| Compound | Space group | Case | Theory | Result |
|---|---|---|---|---|
| BaSrF2I2 | P21/m | - | GLLB-SC | theoretical E_g (direct) 7.410 eV |
| NbAlO4 | P21, No. 4 | - | r²SCAN | formation energy per atom -2.99 eV atom⁻¹ |
| chalcopyrite BeGeAs2 | - | - | GGA-PBE | isotropic shear modulus μ (Hill approximation) 51.80 GPa; modulus of elasticity (Hill average) 124.5 GPa; second-order elastic constant C11 120.3 GPa; second-order elastic constant C12 44.97 GPa; second-order elastic constant C13 43.03 GPa; second-order elastic constant C33 122.7 GPa |
| AlGa4As5 (010) | Cm, No. 8 | thickness t = 8.2 Å | HSE06@PBE | ionization potential 5.41 eV |